Computed values

- Ta2Sn (I4/mmm), (101) surface, 9.8 Å film: TM N(E) within ~0.2 eV of E$_{F}$ 0.943 states/eV per atom
- InSbSe$_{3}$, neutral point defect Sb$_{In}$ in a sheet, 35-atom supercell: HISS (remark: doubtful) electron affinity χ 4.40 eV